Relaxed structures from a DFT study of the ligand transfer F* + AlCl(CH3)2 → CH3* + AlFCl(CH3), which hands CH3 to a top Y atom (originally bonded to 3 O and 3 F) on fluorinated bixbyite Y2O3(111), with 3.1 F per nm²

They can include metastable forms and reference structures, such as a clean host or a free molecule. Learned potentials proposed many of the starting structures, and made any amorphous part.

A slab (AlC2ClF12H6O66Y48), relaxed in r2SCAN+rVV10 with the first 43 atoms held:
136
Lattice="14.9658 0 0 -7.4829 12.9608 0 0 0 25" pbc="T T F"
F 4.047 0.017 6.001
F 12.923 3.493 6
F 5.474 9.456 6.006
F 0.049 6.609 6.212
F -1.782 9.61 6.212
F 1.732 9.696 6.212
O 3.622 6.319 6.573
O -3.82 6.661 6.574
O 0.197 12.935 6.573
O 10.936 0.109 6.799
O 9.258 3.16 6.781
O 2.113 3.43 6.799
O 5.593 3.358 6.781
O 7.597 6.435 6.781
O 9.4 9.412 6.8
Y -1.973 5.538 7.064
Y 3.67 8.479 7.064
Y -1.698 11.896 7.064
Y 3.773 2.04 7.223
Y 7.346 2.067 7.154
Y 11.31 2.242 7.223
Y 9.499 5.325 7.154
Y 5.602 5.561 7.154
Y 7.366 8.671 7.223
Y 0 8.637 7.348
Y 1.765 5.469 7.401
Y -3.626 8.694 7.401
Y 1.86 11.75 7.402
Y 0.272 2.369 7.498
Y -5.563 11.536 7.499
Y 5.291 12.004 7.497
O 1.866 0.789 7.745
O 13.347 1.215 7.743
O 7.237 10.947 7.746
O 5.519 0.789 8.097
O 11.52 4.381 8.097
O -0.263 4.499 8.07
O 5.409 7.783 8.095
O 3.713 10.479 8.072
O -3.451 10.934 8.072
O -1.658 7.551 8.281
O 1.77 7.746 8.28
O -0.112 10.617 8.281
O 7.577 2.333 9.295
O 5.702 5.24 9.304
O 9.16 5.42 9.301
O 11.04 1.944 9.451
O 3.649 2.421 9.462
O 7.758 8.584 9.467
O 2.032 5.151 9.619
O -4.048 8.62 9.625
O 2.009 12.152 9.609
O 0.251 2.144 9.718
O -5.747 11.659 9.725
O 5.496 12.101 9.713
Y 2.118 0.928 10.098
Y 13.098 1.363 10.086
Y 7.225 10.661 10.078
Y 5.633 1.336 10.189
Y 10.986 4.195 10.174
Y 5.82 7.412 10.19
Y 0.002 4.327 10.306
Y -3.726 10.784 10.319
Y 3.727 10.8 10.298
Y 9.142 1.23 10.443
Y 7.483 4.324 10.354
Y 3.971 4.424 10.455
Y 1.865 7.274 10.514
Y 9.328 7.311 10.479
Y -2.124 7.705 10.516
Y 0.248 10.954 10.496
O -0.255 6.493 10.899
O 1.984 9.495 10.878
O -1.72 9.915 10.866
O 4.025 0 10.999
O 12.94 3.474 10.984
O 5.473 9.467 10.987
O 7.219 0.078 11.149
O 11.29 6.191 11.142
O 3.926 6.685 11.173
O 5.79 3.228 11.374
O 9.276 3.398 11.365
O 7.393 6.351 11.392
O 13.191 0.872 12.316
O 1.644 1.095 12.326
O 7.597 10.993 12.311
O 9.569 0.862 12.528
O 0.276 4.154 12.533
O 3.447 4.25 12.542
O 3.74 11.119 12.525
O 9.505 7.875 12.608
O -4.012 10.61 12.58
O 1.611 7.43 12.846
O -1.938 7.814 12.836
O 0.271 10.705 12.787
Y -0.276 6.278 13.133
Y 2.163 9.603 13.113
Y -1.84 10.067 13.139
Y -1.745 3.132 13.184
Y 5.581 9.857 13.191
Y -3.86 12.893 13.207
Y -0.007 0.017 13.253
Y 11.191 6.477 13.342
Y 3.641 6.392 13.408
Y 0.13 12.937 13.393
Y 9.365 3.047 13.515
Y 5.457 3.312 13.526
Y 7.617 6.574 13.544
Y 9.083 9.784 13.491
Y 11.301 0.149 13.552
Y 1.967 3.096 13.556
O -2.108 5.157 13.77
O 4.007 8.537 13.808
O -1.908 12.216 13.754
O 7.366 2.201 13.879
O 9.36 5.247 13.859
O 5.7 5.487 13.887
O 7.252 8.687 14.026
O 3.805 1.962 14.056
O 11.367 2.303 14.052
F -0.052 2.023 14.399
F 5.748 11.894 14.387
F -5.723 11.99 14.394
F 2.014 5.16 14.611
F 2.018 12.124 14.605
F -1.094 9.454 15.241
Cl -4.027 8.521 15.458
H -1.559 6.163 15.843
Al -1.929 8.648 16.539
C -1.214 6.834 16.639
H -0.116 6.855 16.607
H -1.475 6.338 17.578
H -2.6 10.822 17.691
C -2.231 9.851 18.031
H -1.311 10.036 18.594
H -2.963 9.456 18.74

A slab (AlC2ClF12H6O66Y48), relaxed in r2SCAN+rVV10 with the first 43 atoms held:
136
Lattice="14.9658 0 0 -7.4829 12.9608 0 0 0 25" pbc="T T F"
F 4.047 0.017 6.001
F 12.923 3.493 6
F 5.474 9.456 6.006
F 0.049 6.609 6.212
F -1.782 9.61 6.212
F 1.732 9.696 6.212
O 3.622 6.319 6.573
O -3.82 6.661 6.574
O 0.197 12.935 6.573
O 10.936 0.109 6.799
O 9.258 3.16 6.781
O 2.113 3.43 6.799
O 5.593 3.358 6.781
O 7.597 6.435 6.781
O 9.4 9.412 6.8
Y -1.973 5.538 7.064
Y 3.67 8.479 7.064
Y -1.698 11.896 7.064
Y 3.773 2.04 7.223
Y 7.346 2.067 7.154
Y 11.31 2.242 7.223
Y 9.499 5.325 7.154
Y 5.602 5.561 7.154
Y 7.366 8.671 7.223
Y 0 8.637 7.348
Y 1.765 5.469 7.401
Y -3.626 8.694 7.401
Y 1.86 11.75 7.402
Y 0.272 2.369 7.498
Y -5.563 11.536 7.499
Y 5.291 12.004 7.497
O 1.866 0.789 7.745
O 13.347 1.215 7.743
O 7.237 10.947 7.746
O 5.519 0.789 8.097
O 11.52 4.381 8.097
O -0.263 4.499 8.07
O 5.409 7.783 8.095
O 3.713 10.479 8.072
O -3.451 10.934 8.072
O -1.658 7.551 8.281
O 1.77 7.746 8.28
O -0.112 10.617 8.281
O 7.578 2.334 9.297
O 5.71 5.243 9.308
O 9.166 5.433 9.311
O 11.036 1.937 9.448
O 3.652 2.433 9.459
O 7.771 8.579 9.477
O 2.035 5.155 9.62
O -4.045 8.613 9.631
O 2.001 12.142 9.612
O 0.25 2.144 9.713
O -5.748 11.668 9.717
O 5.495 12.098 9.71
Y 2.12 0.935 10.093
Y 13.097 1.358 10.08
Y 7.23 10.66 10.08
Y 5.634 1.346 10.186
Y 10.985 4.191 10.175
Y 5.835 7.414 10.191
Y -0.001 4.325 10.296
Y -3.726 10.796 10.298
Y 3.728 10.796 10.296
Y 9.14 1.22 10.443
Y 7.492 4.329 10.36
Y 3.974 4.432 10.46
Y 1.869 7.28 10.514
Y 9.348 7.31 10.522
Y -2.131 7.694 10.53
Y 0.237 10.939 10.503
O -0.254 6.495 10.904
O 1.977 9.502 10.884
O -1.733 9.905 10.887
O 4.03 0.019 10.988
O 12.939 3.467 10.978
O 5.477 9.465 10.985
O 7.206 0.061 11.154
O 11.301 6.176 11.158
O 3.931 6.691 11.174
O 5.794 3.236 11.377
O 9.277 3.378 11.359
O 7.408 6.361 11.41
O 13.185 0.861 12.308
O 1.646 1.104 12.317
O 7.599 10.996 12.308
O 9.555 0.835 12.531
O 0.29 4.132 12.505
O -4.04 10.652 12.496
O 3.748 11.116 12.517
O 3.453 4.262 12.552
O 9.565 7.86 12.686
O 1.62 7.442 12.841
O 0.225 10.663 12.817
O -1.948 7.812 12.889
Y -0.244 6.246 13.126
Y 2.165 9.616 13.121
Y -1.916 10.056 13.133
Y -0.006 0.013 13.242
Y -1.738 3.111 13.176
Y 5.597 9.855 13.19
Y -3.867 12.902 13.193
Y 3.646 6.406 13.405
Y 11.213 6.411 13.398
Y 0.11 12.915 13.388
Y 11.302 0.136 13.545
Y 9.353 3.018 13.51
Y 1.967 3.093 13.546
Y 5.459 3.32 13.528
Y 9.119 9.801 13.509
Y 7.633 6.574 13.565
O -2.05 5.131 13.771
O 9.346 5.202 13.829
O 4.01 8.546 13.813
O -1.929 12.186 13.787
O 7.35 2.172 13.879
O 5.703 5.496 13.898
O 3.809 1.967 14.048
O 11.365 2.292 14.037
O 7.272 8.696 14.025
F -0.048 2.02 14.392
F 5.749 11.894 14.384
F -5.723 12.027 14.379
F 1.935 5.188 14.571
F 2.011 12.058 14.578
F -4.031 9.65 15.007
H -0.86 8.644 15.092
H -0.916 10.343 15.662
C -1.21 9.31 15.895
Cl -3.697 6.959 16.228
Al -3.118 9.089 16.41
H -0.607 9.037 16.767
C -3.775 9.915 18.037
H -3.598 10.995 18.035
H -4.849 9.764 18.169
H -3.287 9.515 18.93

A slab (AlC2ClF12H6O66Y48), relaxed in r2SCAN+rVV10 with the first 43 atoms held:
136
Lattice="14.9658 0 0 -7.4829 12.9608 0 0 0 25" pbc="T T F"
F 4.047 0.017 6.001
F 12.923 3.493 6
F 5.474 9.456 6.006
F 0.049 6.609 6.212
F -1.782 9.61 6.212
F 1.732 9.696 6.212
O 3.622 6.319 6.573
O -3.82 6.661 6.574
O 0.197 12.935 6.573
O 10.936 0.109 6.799
O 9.258 3.16 6.781
O 2.113 3.43 6.799
O 5.593 3.358 6.781
O 7.597 6.435 6.781
O 9.4 9.412 6.8
Y -1.973 5.538 7.064
Y 3.67 8.479 7.064
Y -1.698 11.896 7.064
Y 3.773 2.04 7.223
Y 7.346 2.067 7.154
Y 11.31 2.242 7.223
Y 9.499 5.325 7.154
Y 5.602 5.561 7.154
Y 7.366 8.671 7.223
Y 0 8.637 7.348
Y 1.765 5.469 7.401
Y -3.626 8.694 7.401
Y 1.86 11.75 7.402
Y 0.272 2.369 7.498
Y -5.563 11.536 7.499
Y 5.291 12.004 7.497
O 1.866 0.789 7.745
O 13.347 1.215 7.743
O 7.237 10.947 7.746
O 5.519 0.789 8.097
O 11.52 4.381 8.097
O -0.263 4.499 8.07
O 5.409 7.783 8.095
O 3.713 10.479 8.072
O -3.451 10.934 8.072
O -1.658 7.551 8.281
O 1.77 7.746 8.28
O -0.112 10.617 8.281
O 7.578 2.329 9.296
O 5.714 5.242 9.308
O 9.172 5.437 9.315
O 11.038 1.935 9.449
O 3.654 2.435 9.458
O 7.775 8.58 9.479
O 2.037 5.155 9.62
O -4.044 8.609 9.63
O 1.997 12.138 9.61
O 0.249 2.145 9.712
O -5.753 11.674 9.714
O 5.497 12.098 9.711
Y 2.12 0.939 10.089
Y 13.097 1.359 10.082
Y 7.234 10.659 10.086
Y 5.636 1.345 10.185
Y 10.985 4.193 10.178
Y 5.841 7.414 10.191
Y 0 4.325 10.296
Y -3.741 10.796 10.293
Y 3.729 10.796 10.291
Y 9.141 1.215 10.442
Y 7.496 4.328 10.36
Y 3.978 4.432 10.46
Y 1.873 7.28 10.514
Y 9.351 7.314 10.534
Y -2.126 7.689 10.528
Y 0.233 10.933 10.504
O -0.248 6.494 10.901
O 1.975 9.505 10.882
O -1.747 9.905 10.88
O 4.03 0.02 10.978
O 12.938 3.47 10.983
O 5.478 9.466 10.979
O 7.204 0.051 11.157
O 11.309 6.18 11.17
O 3.936 6.693 11.174
O 9.278 3.363 11.348
O 5.796 3.236 11.377
O 7.413 6.36 11.409
O 13.191 0.861 12.309
O 1.646 1.11 12.313
O 7.613 10.988 12.325
O 9.554 0.822 12.533
O 0.286 4.129 12.504
O -4.077 10.668 12.485
O 3.754 11.118 12.507
O 3.453 4.265 12.553
O 9.577 7.872 12.701
O 1.627 7.445 12.839
O 0.21 10.639 12.834
O -1.911 7.81 12.903
Y -0.233 6.246 13.129
Y 2.171 9.625 13.116
Y -1.955 10.053 13.111
Y -0.001 0.013 13.243
Y -1.74 3.119 13.182
Y 5.599 9.853 13.182
Y -3.867 12.911 13.181
Y 3.65 6.41 13.404
Y 11.217 6.421 13.413
Y 0.105 12.899 13.391
Y 11.308 0.131 13.542
Y 9.353 3.003 13.5
Y 1.966 3.096 13.544
Y 5.462 3.317 13.528
Y 7.641 6.56 13.563
Y 9.122 9.798 13.556
O -2.043 5.139 13.803
O 9.356 5.183 13.771
O 4.009 8.55 13.815
O -1.936 12.18 13.78
O 7.347 2.159 13.876
O 5.707 5.491 13.899
O 3.807 1.971 14.049
O 11.366 2.285 14.035
O 7.258 8.677 13.989
F -0.047 2.02 14.395
F 5.753 11.891 14.382
F -5.699 12.045 14.378
F 1.922 5.198 14.563
F 2.02 12.018 14.563
F -3.616 9.481 14.821
H 8.304 9.461 16.042
Cl 10.762 6.916 16.226
Al -4.042 9.113 16.506
C 9.104 9.836 16.698
H -5.897 10.929 16.689
H -1.638 9.113 17.392
H -2.364 10.708 17.587
H 8.766 9.527 17.694
C -2.564 9.634 17.655
H -2.756 9.413 18.709

A slab (CF11H3O66Y48), relaxed in r2SCAN+rVV10 with the first 43 atoms held:
129
Lattice="14.9658 0 0 -7.4829 12.9608 0 0 0 25" pbc="T T F"
F 4.047 0.017 6.001
F 12.923 3.493 6
F 5.474 9.456 6.006
F 0.049 6.609 6.212
F -1.782 9.61 6.212
F 1.732 9.696 6.212
O 3.622 6.319 6.573
O -3.82 6.661 6.574
O 0.197 12.935 6.573
O 10.936 0.109 6.799
O 9.258 3.16 6.781
O 2.113 3.43 6.799
O 5.593 3.358 6.781
O 7.597 6.435 6.781
O 9.4 9.412 6.8
Y -1.973 5.538 7.064
Y 3.67 8.479 7.064
Y -1.698 11.896 7.064
Y 3.773 2.04 7.223
Y 7.346 2.067 7.154
Y 11.31 2.242 7.223
Y 9.499 5.325 7.154
Y 5.602 5.561 7.154
Y 7.366 8.671 7.223
Y 0 8.637 7.348
Y 1.765 5.469 7.401
Y -3.626 8.694 7.401
Y 1.86 11.75 7.402
Y 0.272 2.369 7.498
Y -5.563 11.536 7.499
Y 5.291 12.004 7.497
O 1.866 0.789 7.745
O 13.347 1.215 7.743
O 7.237 10.947 7.746
O 5.519 0.789 8.097
O 11.52 4.381 8.097
O -0.263 4.499 8.07
O 5.409 7.783 8.095
O 3.713 10.479 8.072
O -3.451 10.934 8.072
O -1.658 7.551 8.281
O 1.77 7.746 8.28
O -0.112 10.617 8.281
O 7.58 2.318 9.299
O 5.699 5.233 9.301
O 9.164 5.406 9.3
O 11.039 1.945 9.459
O 3.651 2.423 9.462
O 7.76 8.582 9.462
O 2.035 5.151 9.618
O -4.04 8.617 9.618
O 2.002 12.148 9.615
O 0.25 2.143 9.718
O -5.749 11.667 9.718
O 5.499 12.102 9.715
Y 2.117 0.931 10.098
Y 13.097 1.363 10.095
Y 7.232 10.659 10.095
Y 5.633 1.334 10.189
Y 10.989 4.205 10.185
Y 5.824 7.41 10.188
Y 0.001 4.322 10.298
Y 7.482 4.318 10.349
Y -3.741 10.791 10.3
Y 3.736 10.8 10.297
Y 9.146 1.226 10.456
Y 3.971 4.423 10.459
Y 1.871 7.279 10.511
Y 9.332 7.304 10.461
Y -2.117 7.694 10.511
Y 0.245 10.943 10.504
O -0.244 6.489 10.89
O 1.983 9.505 10.88
O -1.737 9.918 10.874
O 4.029 0.007 10.997
O 12.938 3.479 10.992
O 5.477 9.461 10.988
O 7.211 0.058 11.169
O 11.31 6.206 11.163
O 3.928 6.684 11.173
O 5.79 3.224 11.376
O 9.276 3.398 11.373
O 7.386 6.334 11.379
O 13.189 0.877 12.327
O 1.648 1.096 12.328
O 7.593 10.993 12.32
O 9.559 0.852 12.546
O 0.273 4.136 12.517
O -4.028 10.637 12.527
O 3.76 11.126 12.517
O 3.444 4.254 12.551
O 9.474 7.847 12.559
O 1.625 7.445 12.839
O 0.231 10.652 12.834
O -1.87 7.83 12.858
Y -0.241 6.253 13.119
Y 2.186 9.621 13.11
Y -1.924 10.047 13.099
Y -1.756 3.155 13.199
Y 5.621 9.856 13.196
Y -3.866 12.894 13.206
Y 7.482 12.959 13.257
Y 3.645 6.403 13.402
Y -3.767 6.571 13.396
Y 0.117 12.918 13.401
Y 11.31 0.151 13.549
Y 1.96 3.086 13.547
Y 9.363 3.059 13.524
Y 5.457 3.313 13.526
Y 7.625 6.568 13.53
Y 9.177 9.706 13.547
O -2.087 5.195 13.811
O 4.019 8.544 13.808
O -1.924 12.172 13.806
O 7.362 2.188 13.887
O 9.382 5.267 13.883
O 5.698 5.484 13.888
O 7.275 8.672 14.039
O 3.805 1.962 14.058
O 11.359 2.309 14.058
F -0.054 2.031 14.4
F 5.746 11.897 14.4
F -5.698 11.991 14.393
F 1.933 5.19 14.571
F 2.018 12.059 14.581
C -3.966 8.715 15.222
H -3.065 9.32 15.443
H -3.739 7.77 15.751
H -4.697 9.16 15.927

A slab (AlC2ClF12H6O66Y48), relaxed in r2SCAN+rVV10 with the first 43 atoms held:
136
Lattice="14.9658 0 0 -7.4829 12.9608 0 0 0 25" pbc="T T F"
F 4.047 0.017 6.001
F 12.923 3.493 6
F 5.474 9.456 6.006
F 0.049 6.609 6.212
F -1.782 9.61 6.212
F 1.732 9.696 6.212
O 3.622 6.319 6.573
O -3.82 6.661 6.574
O 0.197 12.935 6.573
O 10.936 0.109 6.799
O 9.258 3.16 6.781
O 2.113 3.43 6.799
O 5.593 3.358 6.781
O 7.597 6.435 6.781
O 9.4 9.412 6.8
Y -1.973 5.538 7.064
Y 3.67 8.479 7.064
Y -1.698 11.896 7.064
Y 3.773 2.04 7.223
Y 7.346 2.067 7.154
Y 11.31 2.242 7.223
Y 9.499 5.325 7.154
Y 5.602 5.561 7.154
Y 7.366 8.671 7.223
Y 0 8.637 7.348
Y 1.765 5.469 7.401
Y -3.626 8.694 7.401
Y 1.86 11.75 7.402
Y 0.272 2.369 7.498
Y -5.563 11.536 7.499
Y 5.291 12.004 7.497
O 1.866 0.789 7.745
O 13.347 1.215 7.743
O 7.237 10.947 7.746
O 5.519 0.789 8.097
O 11.52 4.381 8.097
O -0.263 4.499 8.07
O 5.409 7.783 8.095
O 3.713 10.479 8.072
O -3.451 10.934 8.072
O -1.658 7.551 8.281
O 1.77 7.746 8.28
O -0.112 10.617 8.281
O 7.6 2.31 9.306
O 5.711 5.227 9.297
O 9.168 5.393 9.305
O 11.034 1.941 9.471
O 3.644 2.428 9.453
O 7.761 8.58 9.458
O 2.033 5.148 9.613
O -4.034 8.619 9.62
O 2.003 12.159 9.626
O 0.249 2.145 9.714
O -5.746 11.665 9.719
O 5.496 12.1 9.718
Y 2.113 0.93 10.087
Y 13.101 1.364 10.081
Y 7.234 10.655 10.095
Y 5.617 1.353 10.173
Y 10.992 4.206 10.19
Y 5.827 7.406 10.186
Y 0.003 4.33 10.3
Y -3.73 10.787 10.309
Y 3.728 10.785 10.304
Y 7.486 4.312 10.355
Y 3.97 4.432 10.449
Y 9.147 1.222 10.498
Y 1.871 7.278 10.504
Y 9.333 7.302 10.454
Y -2.112 7.698 10.518
Y 0.252 10.96 10.513
O -0.247 6.489 10.889
O 1.961 9.502 10.876
O -1.721 9.926 10.901
O 4.022 0.013 10.987
O 12.942 3.477 10.99
O 5.481 9.459 10.989
O 7.186 0.103 11.156
O 11.31 6.209 11.172
O 3.934 6.679 11.157
O 5.78 3.233 11.368
O 9.289 3.371 11.398
O 7.384 6.323 11.374
O 13.197 0.872 12.313
O 1.639 1.095 12.317
O 7.611 10.982 12.323
O 0.269 4.149 12.524
O 3.435 4.255 12.538
O 9.441 7.839 12.54
O -4.016 10.626 12.533
O 3.755 11.126 12.516
O 9.521 0.772 12.652
O 1.639 7.415 12.802
O -1.856 7.837 12.845
O 0.267 10.78 12.817
Y -0.241 6.276 13.132
Y 2.16 9.575 13.139
Y -1.884 10.047 13.133
Y -1.747 3.181 13.194
Y 5.617 9.85 13.194
Y -3.905 12.894 13.184
Y -7.472 12.951 13.251
Y 7.463 0.041 13.352
Y 3.64 6.402 13.397
Y -3.766 6.604 13.411
Y 11.398 0.158 13.5
Y 1.954 3.094 13.548
Y 9.369 3.073 13.549
Y 5.428 3.342 13.516
Y 7.623 6.572 13.525
Y 9.184 9.699 13.554
O -2.095 5.209 13.807
O 4.026 8.534 13.78
O -1.982 12.176 13.785
O 7.34 2.252 13.862
O 9.385 5.273 13.892
O 5.69 5.499 13.882
O 3.794 1.96 14.043
O 11.373 2.304 14.042
O 7.279 8.675 14.049
F -0.059 2.027 14.388
F 5.761 11.902 14.394
F -5.707 11.985 14.397
F 1.956 5.174 14.579
F -4.037 8.619 14.622
F 2.448 11.723 14.882
Cl 0.677 9.315 15.642
H -0.845 12.419 15.839
H 7.873 0.705 16.101
Al 1.51 11.307 16.339
C 0.078 12.651 16.385
H -0.24 12.75 17.429
H 3.522 10.296 17.546
C 2.737 11.01 17.812
H 3.234 11.934 18.127
H 2.228 10.61 18.693
